First-principles data

the orthorhombic H1 K1 Pd1 (100) surface [Cmcm, #63] (8.2-Å-thick slab) was studied in r2SCAN+SOC, where its electron affinity equals 2.50 eV.

The (010) surface of Cd5S3Se2 [Imm2] (10.5 Å film) was studied in HSE06, where its electron affinity equals 4.07 eV.

Within r²SCAN, a (100) film of Ba2MgF6 (about 8 Å thick (on the ordered crystal's own axes), with H for the outermost F) is found to have an electron affinity of 0.92 eV.

the tetragonal Cd2 Se1 Te1 (100) surface [P4/nmm, #129] (8.3-Å-thick slab) was studied in LDA, where its electron affinity equals 4.21 eV.

A two-dimensional (2D) nanosheet of monoclinic F8 Sn2 Zr1 [C2/m, #12] (1-layer-thick film) was studied in rVV10, where its electron affinity equals 2.19 eV.

The (101) surface of tetragonal YNbO4 [I41/a] (4.7 Å film) was studied in PBEsol, where its electron affinity equals 2.11 eV.

A (001)-cut slab of Au1 Bi1 O2 (~12 Å thick, indexed on the ordered crystal's axes, outermost Bi replaced by Sb) was studied in r²SCAN, where its electron affinity equals 3.67 eV.

A (100)-cut slab of Al2 Ca1 Te4 (~12 Å thick, indexed on the ordered crystal's axes, outermost Te replaced by S) was studied in PBEsol, where its electron affinity equals 3.78 eV.

The (010) surface of MgHg4Te5 [R3m] (4.6 Å film) was studied in HSE06, where its electron affinity equals 3.41 eV.

Within HSE06, the 2H delafossite YCuO₂ (11-20) surface (8.8-Å-thick slab) is found to have an electron affinity of 1.38 eV.

the cubic Hf1 S2 (001) surface [Fd-3m, #227] (12.8-Å-thick slab) was studied in LDA, where its electron affinity equals 5.47 eV.

Within PBEsol, the monoclinic Hg1 Pb2 S5 Sn2 (010) surface [Cm, #8] (8.3-Å-thick slab) is found to have an electron affinity of 3.63 eV.

Within LDA, a (100) film of Ba2Cu2O3 (about 13 Å thick (on the ordered crystal's own axes)) is found to have an electron affinity of 1.92 eV.

Within HSE06, a (001)-cut slab of Bi1 Cl1 F2 (~14 Å thick, indexed on the ordered crystal's axes, outermost F replaced by Br) is found to have an electron affinity of 4.36 eV.

Within r²SCAN, the orthorhombic Cd1 Cs1 F5 K2 (100) surface [Immm, #71] (8.7-Å-thick slab) is found to have an electron affinity of 1.10 eV.

The (010) surface of AuGaSe2 [Pna21] (12.8 Å film) was studied in v2-sregTM, where its electron affinity equals 3.85 eV.